Computed values

At the optB88-vdW//r2SCAN+rVV10 level, the reaction [C5H5N]* + Ru(PhEt)(Et-chd) → [C5H5N]Ru(PhEt)* + Et-chd (Ru(PhEt)(Et-chd) = (1-ethyl-1,4-cyclohexadiene)(ethylbenzene)ruthenium) at a full inhibitor layer of pyridine (bound by pyridine → pyridine*; 2.5 per nm²), less one molecule per cell, on Ru(0001) (clean surface) (simulation cell cross-section 1.57 nm²) (remark: not checked against measurements; a spectator ligand has slipped on or left its metal) shows a reaction energy with the products still adsorbed, referenced to the separated reactants of -1.84 eV.
At the rev-vdW-DF2//r2SCAN+rVV10 level, the reaction [C5H4N]* + Hf(NMe2)4 → NMe2* + [C5H4N]Hf(NMe2)3* (Hf(NMe2)4 = tetrakis(dimethylamido)hafnium) at a full inhibitor layer of pyridine (bound by pyridine → C5H4N* + ½ H2; 4.7 per nm²), less one molecule per cell, on W(110) (clean surface) (simulation cell cross-section 1.48 nm²) (remark: not checked against measurements) shows a reaction energy with the products still adsorbed, referenced to the separated reactants of -0.12 eV.
According to rev-vdW-DF2//r2SCAN+rVV10, the reaction HfCp(NMe2)3 → C11H22HfN3* + H* (by C-H scission; HfCp(NMe2)3 = (cyclopentadienyl)tris(dimethylamido)hafnium) at a full inhibitor layer of butyl(dimethylamino)dimethylsilane (bound by SiMe2(nBu)(NMe2) → SiC8H20N* + ½ H2; 1.3 per nm²) on Cu(111) (clean surface) (simulation cell cross-section 1.48 nm²) (remark: not checked against measurements; a product has no bond to the surface, and might desorb) has a reaction energy with the products still adsorbed, referenced to the separated reactants of 0.50 eV.
According to r2SCAN on r2SCAN+rVV10 geometries, the reaction Si-O + H2O → Si-OH + H-O of one molecule with one Si-O bond in phosphosilicate glass with one P to eight Si (modelled as Si32P4O74) (at one 1.63 Å bond picked for a low transition state, with the attacked Si bonded to 4 O, and the leaving O to 2 Si at an angle of 126° to the bond) (remark: the same calculation in r2SCAN+rVV10 missed its lab check on reaction energies; the glass is a bond-switching model) has an energy of the product minus that of the free molecule plus the empty glass of -0.37 eV.
According to RPBE//rev-vdW-DF2, CH2CCH* + O* -> CHCCH* + OH* on Mo (321) (remark: not checked against measurements) has a surface reaction energy ΔE, each adsorbate in its own cell of 0.25 eV.
According to RPBE//rev-vdW-DF2, the reaction CN* → C* + N* on Si-terminated C54-TiSi2(111) (remark: not checked against measurements; the surface itself rearranges) has a surface reaction energy ΔE, each adsorbate in its own cell of -1.11 eV.
According to RPBE//rev-vdW-DF2, the reaction Rh(chd)* → Rh(cyclo[CH2CHCHCHCHCH])* + H* on Rh(211) (chd: 1,3-cyclohexadiene) (remark: this method puts whole depositions too far uphill) has a surface reaction energy ΔE, each adsorbate in its own cell of -0.31 eV.
According to rev-vdW-DF2, SiH2Br* → SiH2* + Br* on Si-terminated TiSi(210) (b < c < a) (remark: not checked against measurements) has a surface reaction energy ΔE, each adsorbate in its own cell of -0.11 eV.
At the HSE06-D3(BJ)//r2SCAN+rVV10 level, the reaction N-[C4H8O]* + Hf(OtBu)4 → N-Hf(OtBu)3* + [C4H8O]OtBu* (Hf(OtBu)4 = tetrakis(tert-butoxo)hafnium) at a full inhibitor layer of butanal (bound by butanal → C4H8O*; 0.9 per nm²) on amorphous Si3N4 with surface densities of 4.3 NH2 and 4.3 NH per nm² (simulation cell cross-section 1.16 nm²) (remark: not checked against measurements; its edge-sharing tetrahedra may be unusually reactive; one patch of a glass that a learned potential made; the slab has a lower form) shows a reaction energy with the products still adsorbed, referenced to the separated reactants of 0.19 eV.
At the r2SCAN+rVV10//rev-vdW-DF2 level, the ligand dissociation step AlH(Me-amd)(ad) → AlH(ad) + Me-amd(ad) on iridium (111) (Me-amd: N,N'-dimethylacetamidinate) (remark: this method puts whole depositions too far uphill; a bond is so stretched that an adsorbate may be little more than its pieces) shows a surface reaction energy ΔE, each adsorbate in its own cell of 0.53 eV.
According to RPBE//rev-vdW-DF2, the elementary step *C2H5 → *CH3CH + *H over Sc/Si-terminated ScSi(010) (lattice parameters ordered c < a < b) (remark: not checked against measurements) has a surface reaction energy ΔE, each adsorbate in its own cell of 0.93 eV.
At the optB88-vdW//r2SCAN+rVV10 level, the reaction O-H* + RuCpEt(CO)2 → O-RuEt(CO)2* + CpH (RuCpEt(CO)2 = dicarbonyl(cyclopentadienyl)(ethyl)ruthenium) at a full inhibitor layer of (dimethylamino)trimethylsilane (bound by SiMe3(NMe2) + H* → SiC3H9* + C2H7N; 2.8 per nm²) on amorphous SiO2 with 4.1 OH per nm² (1.45 nm² cell) (remark: not checked against measurements; one patch of a glass that a learned potential made; the slab has a lower form) shows a reaction energy with the products still adsorbed, referenced to the separated reactants of 1.90 eV.